Relaxed structures from a DFT study of Al on Ge's site next to Al on Ge's site in GeO2 (P42/mnm)

They can include metastable forms, forms that only their symmetry keeps from distorting, and reference structures, such as a clean host or a free molecule. Many lattices were held, and may come from another functional. Learned potentials proposed many of the starting structures, and made any amorphous part.

A supercell with the defect (2 Al, 46 Ge and 96 O atoms, net moment 2 μB), relaxed in HSE06:
144
Lattice="0 8.8233 8.6103 8.8233 0 -8.6103 0 8.8233 -8.6103" pbc="T T T"
O 7.494 7.475 -14.363
Ge 8.764 8.883 -14.305
O 5.269 7.965 -12.913
O 7.948 9.698 -12.88
O 7.471 7.469 -11.481
Ge 4.418 8.826 -11.475
O 5.756 10.182 -11.472
O 7.464 11.891 -11.472
Ge 8.821 13.228 -11.475
O 7.973 5.263 -10.048
Ge 6.622 6.612 -10.045
O 5.269 7.964 -10.049
O 3.557 9.68 -10.048
O 7.969 9.678 -10.043
Ge 6.613 11.033 -10.035
O 5.259 12.388 -10.047
O 7.967 14.09 -10.048
Al 8.715 0.108 -8.603
O 7.478 3.051 -8.612
Ge 4.446 4.377 -8.59
Ge 8.821 4.406 -8.611
O 5.777 5.751 -8.612
O 3.05 7.474 -8.62
O 7.474 7.468 -8.611
Ge 4.393 8.803 -8.613
Ge 8.821 8.826 -8.613
O 1.347 10.139 -8.612
O 5.758 10.175 -8.611
O 7.472 11.889 -8.611
O 7.508 16.3 -8.612
Ge 6.625 2.198 -7.163
O 5.292 3.531 -7.163
O 3.595 5.229 -7.183
O 7.974 5.264 -7.174
Al 2.289 6.535 -7.174
Ge 6.618 6.616 -7.176
O 0.858 7.965 -7.176
O 5.266 7.962 -7.18
O 3.552 9.674 -7.181
O 7.97 9.676 -7.181
Ge 2.204 11.02 -7.189
Ge 6.613 11.033 -7.179
O 5.257 12.39 -7.178
O 7.972 14.094 -7.181
Ge 6.626 15.443 -7.189
O 7.949 0.874 -7.135
O 1.348 10.153 -5.753
O 5.75 10.178 -5.751
O 7.468 11.896 -5.751
O 5.754 1.354 -5.722
O 3.065 3.049 -5.737
O 7.469 3.069 -5.722
Ge 4.413 4.41 -5.743
O 1.346 5.767 -5.749
O 5.774 5.758 -5.737
O 3.056 7.478 -5.749
O 7.476 7.47 -5.741
Ge 4.39 8.798 -5.743
O 3.049 11.879 -5.746
Ge 4.401 13.246 -5.747
O 5.768 14.597 -5.746
Ge 2.209 2.202 -4.306
Ge 6.599 2.224 -4.293
O 5.26 3.564 -4.298
O 3.558 5.265 -4.308
O 7.98 5.272 -4.298
Ge 2.196 6.628 -4.339
Ge 6.621 6.614 -4.305
O 0.834 7.989 -4.307
O 5.28 7.971 -4.302
O 3.557 9.678 -4.307
O 7.949 9.698 -4.346
Ge 2.214 11.024 -4.306
Ge 6.599 11.047 -4.327
O 0.858 12.377 -4.303
O 5.259 12.388 -4.321
O 3.554 14.092 -4.3
O 7.968 14.09 -4.307
Ge 6.622 15.433 -4.306
O 3.049 3.05 -2.867
Ge 0.002 4.412 -2.875
Ge 4.403 4.42 -2.871
O 1.35 5.768 -2.88
O 5.773 5.774 -2.866
O 3.055 7.473 -2.879
O 7.501 7.477 -2.857
Ge 0.002 8.821 -2.857
Ge 4.411 8.821 -2.875
Ge 8.753 8.894 -2.92
O 1.354 10.176 -2.871
O 5.754 10.183 -2.888
O 3.068 11.881 -2.872
O 7.463 11.892 -2.888
Ge 4.427 13.219 -2.879
O 5.766 14.579 -2.872
O 1.352 14.598 -2.849
O 3.049 16.294 -2.849
O 7.952 9.694 -1.471
Ge 2.201 2.201 -1.423
O 0.851 3.548 -1.436
O 3.555 5.268 -1.438
Ge 2.205 6.618 -1.446
Ge 6.623 6.622 -1.423
O 0.854 7.969 -1.433
O 5.276 7.972 -1.437
O 3.561 9.674 -1.437
Ge 2.211 11.024 -1.435
Ge 6.622 11.024 -1.449
O 0.86 12.377 -1.438
O 5.279 12.368 -1.438
O 3.594 14.053 -1.429
Ge 2.295 15.351 -1.403
O 0.853 16.794 -1.427
O 3.055 3.063 -0.001
Ge 4.41 4.414 -0.003
O 1.353 5.761 -0.003
O 5.76 5.769 -0.001
O 3.063 7.47 -0.003
Ge 4.417 8.825 -0.001
O 1.355 10.172 -0.001
O 5.772 10.168 -0.002
O 3.072 11.87 -0.002
Ge 0.02 13.253 -0.003
O 1.35 14.595 -0.01
O 0.852 3.549 1.435
O 3.552 5.271 1.433
Ge 2.205 6.619 1.432
O 0.857 7.967 1.428
O 5.275 7.971 1.435
O 3.56 9.673 1.437
Ge 2.207 11.029 1.434
O 0.861 12.38 1.431
Ge 0.001 4.41 2.873
O 1.35 5.768 2.876
O 3.055 7.473 2.876
Ge 0.003 8.82 2.851
Ge 4.413 8.823 2.873
O 1.354 10.171 2.869
Ge 0.025 13.257 2.867
Ge 2.195 6.628 4.315
O 0.838 7.986 4.31
O 3.551 9.666 4.313
O 0.852 12.366 4.308
O 1.347 10.146 5.754
